Computed values

LaSc2Te4 (Cmcm)
functional: r2SCAN+rVV10
band center ε_5s − E_F of occupied Te states: -12.19 eV
per-atom electron population of the occupied Te(5p) states: 4.6
band center ε_5p − E_F of occupied Te states: -3.82 eV

orthorhombic Eu₂Co₂GeC (Immm)
functional: r2SCAN
band center ε_4s − E_F of occupied Ge states: -9.02 eV
per-atom electron population of the occupied Ge(4p) states: 3.1
band center ε_4p − E_F of occupied Ge states: -2.89 eV
per-atom electron population of the occupied C(2p) states: 3.2
band center ε_2p − E_F of occupied C states: -3.45 eV

monoclinic Sb₃Te₂S₂ (C2/m)
functional: r2SCAN+rVV10
band center ε_5p − E_F of occupied Te states: -3.31 eV
per-atom electron population of the occupied S(3p) states: 4.6
band center ε_3p − E_F of occupied S states: -3.97 eV

monoclinic GeIrS₄ (C2/m)
functional: r2SCAN+rVV10
band center ε_3p − E_F of occupied S states: -3.09 eV

tetragonal LaNiRuAs₂ (P4/nmm)
functional: r2SCAN
band center ε_4d − E_F of occupied Ru states: -2.41 eV
per-atom electron population of the occupied As(4s) states: 1.5
band center ε_4s − E_F of occupied As states: -11.81 eV
per-atom electron population of the occupied As(4p) states: 3.5
band center ε_4p − E_F of occupied As states: -4.25 eV

rhombohedral Zn₂GaCr₃Te₈ (R3̄m)
functional: r2SCAN+rVV10
band center ε_3d − E_F of occupied Cr states: -2.37 eV
per-atom electron population of the occupied Te(5s) states: 1.8
band center ε_5s − E_F of occupied Te states: -11.38 eV
per-atom electron population of the occupied Te(5p) states: 4.6
band center ε_5p − E_F of occupied Te states: -2.84 eV

monoclinic YCu₂Te₃ (C2/m)
functional: r2SCAN+rVV10
band center ε_5p − E_F of occupied Te states: -2.50 eV

orthorhombic Y₃ScSi₂C (Immm)
functional: r2SCAN
band center ε_2p − E_F of occupied C states: -2.52 eV

monoclinic In₄Te₃Se (P2/c)
functional: r2SCAN+rVV10
band center ε_5p − E_F of occupied Te states: -3.41 eV
per-atom electron population of the occupied Se(4p) states: 4.5
band center ε_4p − E_F of occupied Se states: -3.60 eV

hexagonal Hf₄SnC₂Te (P6̄m2)
functional: r2SCAN
band center ε_2p − E_F of occupied C states: -3.92 eV
per-atom electron population of the occupied Te(5s) states: 1.6
band center ε_5s − E_F of occupied Te states: -12.87 eV
per-atom electron population of the occupied Te(5p) states: 4.3
band center ε_5p − E_F of occupied Te states: -4.54 eV

monoclinic Y₆Ge₂As₃Te (C2/m)
functional: r2SCAN+rVV10
band center ε_4s − E_F of occupied As states: -10.39 eV
per-atom electron population of the occupied As(4p) states: 4.0
band center ε_4p − E_F of occupied As states: -2.30 eV
per-atom electron population of the occupied Te(5s) states: 1.6
band center ε_5s − E_F of occupied Te states: -11.90 eV
per-atom electron population of the occupied Te(5p) states: 4.5

tetragonal AgSn₅As₄ (I4/mmm)
functional: r2SCAN
band center ε_4s − E_F of occupied As states: -10.81 eV
per-atom electron population of the occupied As(4p) states: 3.6
band center ε_4p − E_F of occupied As states: -3.25 eV

trigonal YbCd₂Sb₂ (P3̄m1)
functional: r2SCAN+rVV10
band center ε_5s − E_F of occupied Sb states: -10.21 eV
per-atom electron population of the occupied Sb(5p) states: 4.3
band center ε_5p − E_F of occupied Sb states: -3.20 eV

Y5Sb4S (I4/m)
functional: r2SCAN+rVV10
band center ε_3p − E_F of occupied S states: -4.79 eV

trigonal Th₂AsI₂ (P3̄m1)
functional: r2SCAN+rVV10
band center ε_4p − E_F of occupied As states: -3.55 eV
per-atom electron population of the occupied I(5p) states: 5.1
band center ε_5p − E_F of occupied I states: -4.60 eV

Ti2InSb3 (P-4m2)
functional: r2SCAN
band center ε_5s − E_F of occupied Sb states: -9.38 eV
per-atom electron population of the occupied Sb(5p) states: 3.5
band center ε_5p − E_F of occupied Sb states: -3.02 eV